Calculated properties

crystal & space group & method & calculated band gap [eV] \\
\hline
α-LiAlO2 & R-3m & DFT-HSE06 & 8.42 \\